{"formula": "BaCu4SnP2", "sg": "P4/mmm", "xc": "r2SCAN meta-GGA", "imaginary part of the interband dielectric function at 0.5 eV": 22, "imaginary part of the interband dielectric function at 0.75 eV": 16, "imaginary part of the interband dielectric function at 1 eV": 16, "imaginary part of the interband dielectric function at 1.25 eV": 18, "imaginary part of the interband dielectric function at 1.5 eV": 17, "imaginary part of the interband dielectric function at 2 eV": 11}